First-principles data

At the HSE06-D3(BJ)//r2SCAN+rVV10 level, the etch step (*N)2(*NH)Si(OCH3) + HF(g) + H2O(g) → (*N)2SiF(OCH3)···*NH2 + H2O(g) (HF adding across the Si-N back bond (to *NH), with H2O as the proton's relay) on (0001) surface of β-Si3N4 terminated by NH2 (6.0 nm⁻²) and NH (6.0 nm⁻²) (1.50 nm² cell) (remark: r2SCAN+rVV10 missed its lab check on barriers) shows an activation energy from the adsorbed state of 1.34 eV and an effective barrier (largest energy rise from an earlier to a later state along the pathway, including desorption) of 1.69 eV.

At the r2SCAN+rVV10 level, the etch step (*Ge)GeF3 + F(g) → *Ge• + GeF4(g) (F• breaking the last Ge-Ge back bond; once the site has reacted with 2 F2) on Si0.5Ge0.5(100) (2×1) reconstruction with one F on each atom of the dimers (1.22 nm² cell) (remark: this method missed its lab check on barriers; no saddle was found; one random arrangement of the alloy; semilocal DFT tends to lower or remove radicals' barriers) shows an Ea from the initial state of the path of 0.00 eV.

At the RPBE//r2SCAN+rVV10 level, the reaction In-O-H* + InMe3 → In-O-InMe2* + CH4 (next cycle's ligand exchange; following O-H* + InMe3 → O-InMe2* + CH4 and then O-InMe2* + H2O → O-InMe(OH)* + CH4 and then O-InMe(OH)* + H2O → O-In(OH)2* + CH4; the grafted In is bonded to one O and one OH of the surface) on α-cristobalite SiO2(101) with a single-silanol surface concentration of 4.9 × 10¹⁴ cm⁻² (1.63 nm² cell) (remark: r2SCAN+rVV10 missed its lab check on barriers; the reference surface relaxed to a lower form; the starting fragment isn't quite the equation's) shows an activation energy from the adsorbed state of 0.85 eV, a ΔETS (vs. separated reactants) of 1.00 eV and an effective barrier with desorption included (largest climb from any state to a later one along the reaction path) of 1.00 eV.

At the ωB97M-V//r2SCAN+rVV10 level, the reaction AsH3(g) + H* → AsH2* + H2(g) (exchange with a surface group; the two bonds swap partners) at a surface Ge atom on H-covered Ge(001)-2×1 (2.56 nm² cell) (remark: not checked against measurements) shows an activation energy from the adsorbed state of 2.36 eV, an energy of the transition state above the separated reactants of 2.09 eV, an Ea,rev (from adsorbed products) of 2.58 eV and an overall reaction barrier, maximum energy rise from any state to a subsequent state, including product desorption of 2.36 eV.

At the rev-vdW-DF2//r2SCAN+rVV10 level, the reaction SiH2Cl* → SiH2* + Cl* (decomposition of an adsorbed fragment; the group's Cl moves to a surface Si atom that is three or more bonds from its site, and its Si atom bonds to a surface Si atom that is two bonds from its site) at the two atoms of one dimer (Si-SiH2Cl and Si-Cl) on otherwise clean Si(001)-2×1, strained by +1.5% in its plane (2.44 nm² cell) (remark: r2SCAN+rVV10 missed its lab check on barriers; a state with two lone dangling bonds may have a lower, spin-polarized form; the reference surface relaxed to a lower form) shows a forward reaction barrier, Ea,fwd of 0.58 eV and a ΔE‡_rev of 0.89 eV.

According to RPBE//r2SCAN+rVV10, the reaction O-H* + Ga2Cl6 → O-Ga2Cl5* + HCl (first ligand exchange) on OH-terminated α-Al2O3(0001) with a bridging-OH coverage of 15.3 per nm² (1.37 nm² cell) (remark: r2SCAN+rVV10 missed its lab check on barriers; a barrierless path may exist; a higher saddle may lie on the way) has an activation energy from the adsorbed state of 1.13 eV and an energy of the transition state above the separated reactants of 0.67 eV.